| compound | space group | theory | remark | energy of formation [eV per atom] | measured |
|---|---|---|---|---|---|
| Mg3In2O6 | R3m | SevenNet-l3i5 (machine-learned potential) | - | -2.10 | - |
| LaIrIn₃ | I4mm | DFT (PBEsol) | - | -0.39 | - |
| Ta₂V₃N₅ | P6̄m2 | r2SCAN meta-GGA | - | -1.29 | - |
| NbBSe | R3̄m | SCAN+rVV10 | - | -0.88 | - |
| Au₃TaTe₄ | P4̄3m | DFT-LDA | doubtful: it includes the strain energy of another functional's geometry | -0.09 | - |
| Ni₄Cu₃ | R3 | SevenNet-0 (machine-learned potential) | - | 0.01 | - |
| CsSnF3 | R3c | r2SCAN+SOC | - | -2.67 | - |
| PdO₂F | C222₁ | DFT (PBEsol) | - | -0.53 | - |
| In₄GaAsSb₄ | R3m | SCAN | doubtful: it includes the strain energy of another functional's geometry | -0.18 | - |
| In4S5Te | C2/m | DFT (PBEsol) | - | -0.39 | - |
| Mg₄AuAl | I422 | DFT-LDA | - | -0.24 | - |
| In3BP2Sb2 | Cm | HSE06 hybrid DFT | - | 0.08 | - |
| Al₂CS | P4̄m2 | SCAN | - | -0.71 | - |
| Cd₂SeTe | I4̄2d | TM | - | -0.42 | - |
| Ga₂BN₂Sb | Cm | PET-OMat-S (machine-learned potential) | - | -0.21 | - |
| Mg3TiRh4 | P4/mmm | r2SCAN meta-GGA | - | -0.69 | - |
| Ga₃AlNAs₃ | P3m1 | optB88-vdW | - | -0.24 | - |
| ZnAl₄As₄S | R3m | PET-OMat-S (machine-learned potential) | - | -0.54 | - |
| YZrPd₂Sb₂ | P3̄m1 | MACE-MPA-0 (machine-learned potential) | - | -0.88 | - |
| ZnCd3Hg2Se4Te2 | Cm | DFT (PBEsol) | - | -0.39 | - |
| Mo₃S₂Se₂Te₂ | P3m1 | TM | doubtful: it includes the strain energy of another functional's geometry | -0.45 | - |
| TaGeSi | I4mm | HSE06 hybrid DFT | - | -0.32 | - |
| CaNiPN | P4/nmm | vdW-DF-cx | - | -1.09 | - |
| Y₂CoSn₃ | Cm | r2SCAN meta-GGA | - | -0.50 | - |
| Hf₂VIrO₈ | Cmm2 | DFT (PBEsol) | - | -2.52 | - |
| NaLi₂VO₄ | I4̄2m | DFT (PBEsol) | - | -2.32 | - |
| SrGaAlTe₂S₂ | Pnc2 | DFT (PBEsol) | - | -1.01 | - |
| Ta₂Zr₂CN | P3m1 | SOGGA | - | -0.91 | - |
| Cu₂InAlSSe₃ | P1 | PBEsol+D3(BJ) | doubtful: it includes the strain energy of another functional's geometry | -0.49 | - |
| Li₂HfZn₂In | I4/mmm | r2SCAN meta-GGA | - | -0.19 | - |
| Al2Cu2S2TeSe | Cm | r2SCAN+SOC | - | -0.59 | - |
| TaAl3 | P63/mmc | DFT (PBEsol) | - | -0.15 | TaAl3 (I4/mmm): formation enthalpy = -26.1 kcal/mol (298 K) |